Calculated properties

With harmonic transition-state theory on optB88-vdW//rev-vdW-DF2, we obtain for the reaction MoO2Cl2* → MoOCl2* + O* on Mo(110) precovered with 14.3 Al per nm² (1.12 nm² cell) (remark: the same calculation in rev-vdW-DF2 missed its lab check on clean surfaces' barriers; may be too fast, as any rise to the separated fragments isn't counted) a log10 of the reaction probability per collision from the gas (300 °C) of 0.0. Calculations on the reaction Rh(cod)(Cp)* → Rh(cod)* + (Cp)* on Rh(211) precovered with 7.9 O per nm² (1.78 nm² cell, cod: 1,5-cyclooctadiene) with harmonic transition-state theory on RPBE//rev-vdW-DF2 (remark: the layer rearranges into a higher form than its reference, and a lower one may exist; may be too fast, as any rise to the separated fragments isn't counted) yield a log10 of the reaction probability per collision from the gas (300 °C, if the layer doesn't block it) of -29.4.